When Cu(100) with a top layer of composition Cu0.75Ge0.25 is calculated with r2SCAN+rVV10 (remark: the added element's arrangement is assumed), the ε_d − E_F of surface-layer Cu is -2.76 eV.